Calculated properties

HSE06+BSE gives titania (space group P6_3/mmc) a binding energy of the lowest direct exciton of 1.216 eV, an energy of the lowest bright exciton of 3.709 eV, an onset of strong absorption (10 per μm) of 3.515 eV, a reflectance at 589 nm of 10.05 % and a refractive index at 589 nm of 1.928. Measurements on TiO2 (anatase, I41/amd) find a refractive index of 2.5. Measurements on TiO2 (rutile, P42/mnm) find an exciton binding energy of 4 meV, or 0.004 eV.
DFT-r2SCAN gives Sn2Ge5Se7 (space group R-3m) (-3% biaxial strain in the (0001) plane) a volume of 22.8 Å³ per atom.
r²SCAN+D3(BJ) gives Hg2SO4 (space group P2/c) (-1.2% biaxial strain in the (001) plane) an energy relative to the unstrained cell of 1.088 meV/atom and a mean in-plane stress, positive in tension of -0.702 GPa.
PET-MAD-S 1.6 (machine-learned potential) predicts that NaYGe2S4 (space group P2/m) has a formation energy of -1.12 eV per atom.
HISS gives C12Cl8N4O2 (space group C2/m) a calculated band gap of 2.26 eV.
DFT-r2SCAN gives Cu2BaO2 (space group I4_1/amd) (+1.5% biaxial strain in the (110) plane) a calculated band gap of 1.76 eV.
DFT-HSE06 predicts that Au2AgCsSe2 (space group C2/m) (+0.8% biaxial strain in the (001) plane) has a calculated smallest direct gap of 3.004 eV, a hole mass (harmonic mean over directions) of 0.562 m_e, an energy relative to the unstrained cell of 0.271 meV/atom and a mean in-plane stress, positive in tension of 0.111 GPa.
RS-DDH predicts that LiNbO3-type lithium tantalate has a calculated band gap of 5.53 eV. Experimentally, LiTaO3 (R3c) has a band gap of 4.7 eV.